Relaxed structures from a DFT study of Ti on Ge's site at the 90° Shockley partial in Ge (Fd-3m)

They can include metastable forms and reference structures, such as a clean host or a free molecule. Learned potentials proposed many of the starting structures, and made any amorphous part.

The defect in the dipole's cell (Ge575Ti, charge -1, net moment 1 μB), relaxed in r2SCAN:
576
Lattice="19.6782 -19.7375 0.0104 21.9969 19.7375 -0.0297 0 0 16.0607" pbc="T T T"
Ge 22.781 -16.017 0.007
Ge 22.694 -13.558 0.007
Ge 18.043 -12.744 0.006
Ge 24.973 -12.69 0.009
Ge 11.003 -10.312 0.007
Ge 18.018 -10.276 0.007
Ge 24.951 -10.248 0.009
Ge 20.341 -9.454 0.009
Ge 20.375 -6.992 0.014
Ge 27.279 -6.989 0.009
Ge 15.732 -6.163 0.004
Ge 22.699 -6.165 0.015
Ge 29.583 -6.186 0.033
Ge 8.613 -6.145 0.003
Ge 15.837 -3.692 0.007
Ge 22.807 -3.706 0.02
Ge 29.636 -3.741 0.045
Ge 3.827 -2.875 0.011
Ge 18.211 -2.883 0.011
Ge 25.137 -2.882 0.016
Ge 18.528 -0.43 0.018
Ge 25.355 -0.424 0.033
Ge 1.123 0.415 0.012
Ge 20.865 0.415 0.006
Ge 7.672 2.92 -0.006
Ge 21.155 2.868 0.012
Ge 28.157 2.855 0.015
Ge 14.359 3.019 0.021
Ge 30.609 3.534 -0.001
Ge 23.502 3.7 0.013
Ge 16.663 3.762 0.01
Ge 30.639 6.051 -0.001
Ge 16.723 6.197 0.009
Ge 23.612 6.162 0.006
Ge 19.029 7.005 0.003
Ge 25.954 6.973 0.006
Ge 25.984 9.443 -0.004
Ge 12.16 9.466 -0.012
Ge 19.049 9.453 -0.001
Ge 14.462 10.256 0.018
Ge 21.352 10.282 -0.009
Ge 28.318 10.258 0.002
Ge 14.436 12.687 0.041
Ge 21.314 12.74 -0.019
Ge 28.291 12.737 -0.012
Ge 23.619 13.566 -0.019
Ge 23.521 16.026 -0.026
Ge 31.942 -2.984 0.121
Ge 3.491 -0.412 0.07
Ge 27.673 0.431 0.088
Ge 7.949 0.451 0.069
Ge 13.927 0.641 0.281
Ge 32.443 -0.618 0.6
Ge 11.606 0.65 1.308
Ge 34.749 -0.622 1.684
Ge 11.043 3.003 1.844
Ge 12.199 -6.085 1.94
Ge 12.236 -3.578 1.875
Ge 39.346 0.413 1.938
Ge 8.716 7.07 1.941
Ge 17.035 -16.859 1.998
Ge 19.33 -16.018 2.01
Ge 19.23 -13.56 2.01
Ge 26.125 -13.524 2
Ge 14.497 -12.804 2.007
Ge 21.533 -12.733 2.012
Ge 14.499 -10.306 2.004
Ge 21.503 -10.275 2.013
Ge 28.38 -10.246 1.988
Ge 16.838 -9.468 2.017
Ge 30.693 -9.491 2.008
Ge 9.839 -9.442 2.017
Ge 23.806 -9.438 2.018
Ge 30.691 -7.074 2.019
Ge 16.875 -6.988 2.024
Ge 23.837 -6.987 2.021
Ge 9.845 -6.93 2.006
Ge 19.22 -6.174 2.024
Ge 26.147 -6.168 2.015
Ge 5.034 -3.686 2.024
Ge 19.329 -3.706 2.033
Ge 26.238 -3.714 2.026
Ge 35.219 -3.007 1.984
Ge 21.676 -2.878 2.028
Ge 7.356 -2.825 2.038
Ge 14.681 -2.817 1.992
Ge 21.915 -0.418 2.045
Ge 24.255 0.424 2.036
Ge 4.262 2.888 2.008
Ge 17.722 2.875 2.022
Ge 24.637 2.872 2.028
Ge 34.16 3.513 1.975
Ge 20.044 3.702 2.023
Ge 27.025 3.682 2.041
Ge 6.507 3.771 1.978
Ge 13.272 3.899 2.002
Ge 34.152 6.037 1.978
Ge 20.149 6.159 2.012
Ge 27.117 6.152 2.022
Ge 13.3 6.305 2.013
Ge 29.491 6.912 2.025
Ge 15.611 7.032 2.016
Ge 22.468 6.993 2.012
Ge 29.508 9.42 2.006
Ge 15.614 9.459 2.02
Ge 22.501 9.456 2.003
Ge 17.906 10.279 2.005
Ge 24.823 10.28 2.002
Ge 17.866 12.723 1.994
Ge 24.796 12.748 1.993
Ge 20.152 13.557 1.989
Ge 27.116 13.583 1.994
Ge 20.048 16.009 1.97
Ge 22.327 16.848 1.977
Ge 22.001 19.31 1.974
Ge 32.98 -6.285 2.09
Ge 32.963 -3.865 2.127
Ge 28.548 -2.912 2.055
Ge 15.182 -0.385 2.091
Ge 28.763 -0.447 2.058
Ge 4.667 0.436 2.078
Ge 17.5 0.418 2.051
Ge 31.694 2.745 2.089
Ge 7.082 -0.354 2.192
Ge 31.083 0.334 2.377
Ge 11.744 -0.356 3.612
Ge 35.777 0.349 3.767
Ge 11.133 -2.765 3.91
Ge 38.183 -0.437 3.902
Ge 9.885 3.856 3.864
Ge 9.873 6.279 3.925
Ge 20.508 -16.851 4.017
Ge 22.787 -16.01 4.025
Ge 15.726 -13.587 4.009
Ge 22.689 -13.559 4.021
Ge 18.046 -12.752 4.016
Ge 24.977 -12.727 4.018
Ge 11.006 -10.307 4.019
Ge 18.022 -10.285 4.019
Ge 24.941 -10.283 4.02
Ge 20.344 -9.461 4.021
Ge 27.233 -9.463 4.004
Ge 13.335 -9.432 4.003
Ge 20.38 -6.999 4.025
Ge 27.239 -7.036 4.02
Ge 13.352 -6.926 3.984
Ge 29.548 -6.303 4.022
Ge 22.7 -6.166 4.028
Ge 8.684 -6.055 4.025
Ge 15.715 -6.133 4.029
Ge 29.573 -3.897 4.037
Ge 36.334 -3.769 4.015
Ge 15.79 -3.651 4.041
Ge 22.805 -3.708 4.031
Ge 8.671 -3.532 4.019
Ge 3.8 -2.885 4.02
Ge 18.184 -2.866 4.042
Ge 25.127 -2.883 4.031
Ge 3.469 -0.422 4.023
Ge 25.348 -0.425 4.038
Ge 1.139 0.423 3.987
Ge 27.665 0.383 4.044
Ge 35.486 2.818 3.952
Ge 14.294 2.91 3.988
Ge 21.159 2.873 4.036
Ge 7.619 3.018 4.013
Ge 16.61 3.704 4.024
Ge 23.506 3.707 4.036
Ge 37.806 3.682 3.97
Ge 16.703 6.155 4.019
Ge 23.619 6.173 4.022
Ge 32.998 6.919 3.998
Ge 19.011 6.979 4.017
Ge 25.961 6.994 4.025
Ge 12.161 7.073 4.019
Ge 19.04 9.431 4.007
Ge 12.157 9.49 4.025
Ge 26 9.47 4.012
Ge 14.472 10.24 4.037
Ge 21.342 10.27 4.009
Ge 28.341 10.298 4.004
Ge 21.308 12.728 3.997
Ge 28.338 12.795 3.996
Ge 16.723 13.525 4.01
Ge 23.61 13.555 3.997
Ge 23.504 16.013 3.984
Ge 18.902 16.848 3.978
Ge 18.486 -0.412 4.114
Ge 14.039 0.447 4.071
Ge 20.849 0.419 4.085
Ge 28.162 2.818 4.063
Ge 30.609 3.574 4.128
Ge 30.642 6.079 4.07
Ge 14.456 12.661 4.062
Ge 31.809 -3.014 4.15
Ge 8.048 0.629 4.297
Ge 31.242 -0.661 4.677
Ge 10.358 0.642 5.343
Ge 28.959 -0.643 5.824
Ge 34.927 -0.446 5.891
Ge 39.355 0.41 5.914
Ge 10.92 2.983 5.873
Ge 17.016 -16.864 6.014
Ge 19.318 -16.029 6.025
Ge 19.224 -13.568 6.028
Ge 26.122 -13.509 6.04
Ge 14.555 -12.742 6.017
Ge 21.528 -12.742 6.031
Ge 14.529 -10.264 6.009
Ge 21.495 -10.284 6.032
Ge 28.388 -10.256 6.006
Ge 23.799 -9.456 6.028
Ge 30.688 -9.459 6.041
Ge 9.839 -9.442 6.029
Ge 16.862 -9.447 6.024
Ge 16.895 -6.977 6.025
Ge 23.823 -7.007 6.035
Ge 9.845 -6.937 6.029
Ge 19.238 -6.167 6.032
Ge 26.129 -6.201 6.03
Ge 12.194 -6.091 6.008
Ge 26.194 -3.763 6.04
Ge 5.015 -3.708 6.019
Ge 19.347 -3.705 6.036
Ge 12.223 -3.587 5.986
Ge 28.499 -3.022 6.028
Ge 21.695 -2.873 6.041
Ge 35.175 -2.92 6
Ge 7.317 -2.821 6.015
Ge 4.265 2.9 6.023
Ge 17.704 2.871 6.041
Ge 24.643 2.875 6.046
Ge 13.23 3.746 6.004
Ge 20.035 3.698 6.039
Ge 34.319 3.663 6.001
Ge 6.516 3.794 6.042
Ge 34.233 6.14 6
Ge 13.265 6.192 6.014
Ge 20.143 6.16 6.029
Ge 27.114 6.156 6.036
Ge 8.732 7.049 5.96
Ge 15.579 6.977 6.026
Ge 22.466 6.987 6.029
Ge 29.466 6.973 6.041
Ge 15.603 9.412 6.033
Ge 22.499 9.45 6.019
Ge 29.497 9.458 6.02
Ge 17.9 10.244 6.014
Ge 24.82 10.273 6.019
Ge 17.876 12.686 6
Ge 24.788 12.739 6.007
Ge 20.153 13.556 6.002
Ge 27.108 13.564 6.004
Ge 20.065 16.014 5.988
Ge 22.344 16.853 5.993
Ge 22.04 19.32 5.964
Ge 30.686 -7.039 6.051
Ge 32.988 -6.27 6.071
Ge 32.957 -3.848 6.113
Ge 14.636 -2.815 6.074
Ge 6.798 -0.383 6.124
Ge 22 -0.421 6.07
Ge 4.493 0.432 6.058
Ge 17.318 0.428 6.121
Ge 24.343 0.42 6.075
Ge 31.996 2.8 6.105
Ge 27.017 3.682 6.054
Ge 14.892 -0.346 6.216
Ge 32.651 0.387 6.339
Ge 10.226 -0.388 7.622
Ge 10.852 -2.801 7.916
Ge 36.05 0.38 7.884
Ge 9.887 3.845 7.915
Ge 20.499 -16.855 8.037
Ge 22.781 -16.017 8.04
Ge 15.737 -13.564 8.033
Ge 22.694 -13.559 8.039
Ge 18.055 -12.736 8.038
Ge 24.973 -12.691 8.039
Ge 11.012 -10.293 8.038
Ge 18.025 -10.268 8.039
Ge 24.951 -10.249 8.039
Ge 13.349 -9.451 8.019
Ge 20.348 -9.448 8.041
Ge 27.252 -9.43 8.015
Ge 13.382 -6.964 7.999
Ge 20.384 -6.985 8.046
Ge 27.278 -6.991 8.036
Ge 15.737 -6.157 8.035
Ge 22.709 -6.159 8.046
Ge 8.613 -6.143 8.035
Ge 36.34 -3.799 7.976
Ge 8.528 -3.666 8.025
Ge 15.841 -3.688 8.04
Ge 3.828 -2.875 8.043
Ge 18.216 -2.878 8.046
Ge 25.151 -2.872 8.047
Ge 25.573 -0.431 8.019
Ge 38.35 -0.434 7.956
Ge 28.025 0.34 7.96
Ge 28.237 2.818 8.019
Ge 35.527 2.82 8.012
Ge 7.67 2.92 8.025
Ge 21.16 2.869 8.049
Ge 30.643 3.609 8.042
Ge 37.827 3.706 8.008
Ge 16.659 3.763 8.043
Ge 30.655 6.103 8.024
Ge 16.721 6.198 8.041
Ge 23.613 6.162 8.04
Ge 9.864 6.267 7.971
Ge 33.006 6.941 8.007
Ge 12.161 7.047 8.017
Ge 19.026 7.007 8.035
Ge 25.955 6.974 8.044
Ge 25.984 9.445 8.03
Ge 12.157 9.471 8.028
Ge 19.048 9.454 8.029
Ge 14.47 10.232 8.036
Ge 21.351 10.285 8.024
Ge 28.317 10.263 8.034
Ge 21.315 12.742 8.014
Ge 28.29 12.741 8.019
Ge 16.73 13.503 7.995
Ge 23.619 13.569 8.015
Ge 23.522 16.029 8.008
Ge 18.906 16.835 7.99
Ge 29.586 -6.191 8.058
Ge 22.817 -3.696 8.051
Ge 29.63 -3.75 8.066
Ge 3.489 -0.411 8.105
Ge 18.538 -0.426 8.06
Ge 1.12 0.415 8.051
Ge 20.88 0.415 8.058
Ge 7.945 0.451 8.099
Ge 14.355 3.02 8.053
Ge 23.508 3.699 8.054
Ge 14.453 12.655 8.052
Ge 31.945 -2.996 8.161
Ge 13.919 0.642 8.313
Ge 32.499 -0.632 8.583
Ge 11.6 0.65 9.34
Ge 34.791 -0.653 9.688
Ge 12.235 -3.577 9.906
Ge 11.04 3.003 9.875
Ge 17.036 -16.858 10.04
Ge 19.331 -16.017 10.046
Ge 19.231 -13.559 10.045
Ge 26.125 -13.522 10.032
Ge 14.511 -12.786 10.039
Ge 21.534 -12.732 10.045
Ge 14.509 -10.292 10.036
Ge 21.505 -10.275 10.045
Ge 28.38 -10.24 10.021
Ge 16.846 -9.459 10.049
Ge 30.687 -9.471 10.048
Ge 9.842 -9.438 10.049
Ge 23.809 -9.438 10.049
Ge 9.846 -6.927 10.038
Ge 26.153 -6.17 10.046
Ge 12.2 -6.083 9.972
Ge 35.233 -3.039 9.995
Ge 14.681 -2.816 10.023
Ge 24.406 0.402 10.035
Ge 39.349 0.413 10.005
Ge 4.262 2.889 10.041
Ge 24.677 2.86 10.046
Ge 27.071 3.642 10.049
Ge 34.184 3.555 10.007
Ge 6.506 3.773 10.011
Ge 13.269 3.9 10.033
Ge 27.136 6.126 10.037
Ge 34.173 6.066 10.01
Ge 20.147 6.163 10.043
Ge 13.298 6.306 10.046
Ge 15.61 7.033 10.048
Ge 22.467 6.995 10.043
Ge 8.716 7.075 9.973
Ge 29.509 9.426 10.036
Ge 22.5 9.458 10.035
Ge 17.905 10.28 10.035
Ge 24.822 10.282 10.033
Ge 17.866 12.723 10.026
Ge 24.795 12.749 10.026
Ge 20.151 13.558 10.021
Ge 27.116 13.582 10.027
Ge 20.049 16.009 10.008
Ge 22.327 16.85 10.013
Ge 22.004 19.312 10.023
Ge 16.884 -6.979 10.055
Ge 23.843 -6.989 10.053
Ge 30.689 -7.046 10.063
Ge 33.001 -6.329 10.088
Ge 19.231 -6.166 10.056
Ge 32.991 -3.93 10.136
Ge 5.033 -3.687 10.058
Ge 19.342 -3.699 10.064
Ge 26.244 -3.723 10.051
Ge 21.695 -2.871 10.059
Ge 28.557 -2.921 10.084
Ge 7.355 -2.825 10.07
Ge 28.979 -0.484 10.089
Ge 15.178 -0.384 10.121
Ge 22.01 -0.418 10.059
Ge 4.665 0.437 10.113
Ge 17.492 0.422 10.081
Ge 31.75 2.793 10.087
Ge 17.72 2.879 10.054
Ge 20.042 3.706 10.053
Ge 29.498 6.923 10.057
Ge 15.614 9.458 10.053
Ge 7.081 -0.354 10.224
Ge 31.421 0.365 10.475
Ge 11.741 -0.357 11.642
Ge 35.698 0.317 11.832
Ge 11.132 -2.765 11.941
Ge 38.134 -0.441 11.948
Ge 9.885 3.858 11.895
Ge 15.718 -13.594 12.043
Ge 18.04 -12.756 12.05
Ge 13.336 -9.431 12.035
Ge 27.251 -9.43 12.037
Ge 13.354 -6.925 12.015
Ge 1.141 0.426 12.03
Ge 35.464 2.798 11.992
Ge 14.293 2.909 12.017
Ge 7.62 3.019 12.045
Ge 23.519 3.699 12.046
Ge 37.787 3.671 12.005
Ge 23.624 6.167 12.044
Ge 9.873 6.281 11.956
Ge 32.998 6.921 12.03
Ge 19.009 6.983 12.048
Ge 25.97 6.98 12.039
Ge 12.159 7.076 12.05
Ge 19.037 9.435 12.04
Ge 26.003 9.46 12.034
Ge 21.34 10.271 12.041
Ge 28.343 10.293 12.038
Ge 21.304 12.729 12.031
Ge 28.339 12.79 12.029
Ge 16.719 13.522 12.041
Ge 23.607 13.555 12.03
Ge 23.5 16.013 12.02
Ge 18.892 16.848 12.011
Ge 20.51 -16.847 12.053
Ge 22.79 -16.004 12.058
Ge 22.695 -13.55 12.053
Ge 24.984 -12.712 12.05
Ge 11.009 -10.308 12.051
Ge 18.022 -10.287 12.051
Ge 24.956 -10.263 12.052
Ge 20.345 -9.461 12.053
Ge 20.386 -6.997 12.057
Ge 27.271 -6.991 12.056
Ge 22.709 -6.163 12.059
Ge 29.58 -6.21 12.078
Ge 8.684 -6.057 12.057
Ge 15.716 -6.131 12.059
Ge 29.683 -3.771 12.078
Ge 36.327 -3.775 12.05
Ge 22.821 -3.705 12.062
Ge 15.793 -3.649 12.07
Ge 8.671 -3.534 12.05
Ge 3.797 -2.886 12.054
Ge 18.189 -2.865 12.069
Ge 25.151 -2.887 12.061
Ge 31.991 -2.854 12.078
Ge 3.47 -0.421 12.06
Ge 18.503 -0.411 12.127
Ge 25.466 -0.441 12.072
Ge 14.035 0.447 12.1
Ge 20.875 0.416 12.079
Ge 27.83 0.352 12.111
Ge 28.209 2.808 12.083
Ge 21.169 2.871 12.056
Ge 30.641 3.573 12.149
Ge 16.607 3.709 12.055
Ge 30.649 6.073 12.092
Ge 16.7 6.162 12.054
Ge 12.155 9.495 12.057
Ge 14.471 10.242 12.069
Ge 14.452 12.66 12.094
Ge 8.05 0.63 12.328
Ti 30.53 -0.832 12.493
Ge 10.359 0.642 13.374
Ge 34.713 -0.481 13.924
Ge 39.327 0.403 13.947
Ge 10.921 2.984 13.903
Ge 17.006 -16.869 14.045
Ge 14.529 -12.768 14.048
Ge 14.518 -10.283 14.039
Ge 28.388 -10.252 14.037
Ge 12.193 -6.093 14.038
Ge 12.223 -3.589 14.016
Ge 35.157 -2.925 14.031
Ge 7.317 -2.822 14.046
Ge 34.25 3.602 14.032
Ge 13.232 3.745 14.033
Ge 34.204 6.093 14.03
Ge 13.267 6.191 14.041
Ge 8.732 7.052 13.99
Ge 22.5 9.446 14.046
Ge 17.897 10.248 14.048
Ge 24.822 10.267 14.043
Ge 17.867 12.69 14.036
Ge 24.789 12.734 14.034
Ge 20.146 13.557 14.035
Ge 27.108 13.561 14.035
Ge 20.051 16.016 14.023
Ge 22.333 16.853 14.026
Ge 22.022 19.319 13.997
Ge 19.31 -16.03 14.056
Ge 19.222 -13.569 14.059
Ge 26.123 -13.507 14.071
Ge 21.528 -12.739 14.062
Ge 21.499 -10.28 14.063
Ge 16.853 -9.458 14.055
Ge 30.683 -9.451 14.069
Ge 9.838 -9.448 14.06
Ge 23.805 -9.445 14.059
Ge 16.89 -6.985 14.055
Ge 23.837 -6.993 14.068
Ge 30.689 -7.029 14.089
Ge 9.845 -6.942 14.06
Ge 32.984 -6.258 14.105
Ge 19.234 -6.172 14.061
Ge 26.146 -6.173 14.067
Ge 32.932 -3.842 14.1
Ge 5.015 -3.71 14.05
Ge 19.347 -3.709 14.063
Ge 26.241 -3.729 14.069
Ge 21.696 -2.876 14.066
Ge 28.545 -2.906 14.087
Ge 14.636 -2.816 14.103
Ge 21.993 -0.423 14.071
Ge 4.499 0.434 14.089
Ge 17.323 0.427 14.136
Ge 24.33 0.421 14.056
Ge 31.938 2.654 14.118
Ge 4.269 2.902 14.054
Ge 17.707 2.871 14.066
Ge 24.64 2.875 14.064
Ge 20.039 3.696 14.06
Ge 27.014 3.68 14.056
Ge 6.518 3.796 14.072
Ge 20.145 6.158 14.055
Ge 27.114 6.152 14.056
Ge 15.576 6.987 14.062
Ge 22.47 6.983 14.052
Ge 29.471 6.953 14.07
Ge 15.596 9.425 14.073
Ge 29.499 9.444 14.053
Ge 6.803 -0.383 14.155
Ge 14.896 -0.347 14.239
Ge 28.881 -0.456 14.289
Ge 32.277 0.136 14.254
Ge 10.23 -0.388 15.652
Ge 10.853 -2.802 15.946
Ge 35.953 0.35 15.869
Ge 9.889 3.845 15.944
Ge 13.34 -9.465 16.049
Ge 27.252 -9.429 16.046
Ge 13.377 -6.973 16.029
Ge 36.313 -3.793 16.016
Ge 38.282 -0.438 15.973
Ge 35.497 2.794 16.029
Ge 37.801 3.691 16.035
Ge 9.866 6.267 15.999
Ge 32.986 6.913 16.035
Ge 12.164 7.044 16.042
Ge 16.72 13.511 16.034
Ge 18.884 16.836 16.024
Ge 20.499 -16.855 16.064
Ge 15.723 -13.579 16.06
Ge 8.529 -3.667 16.054
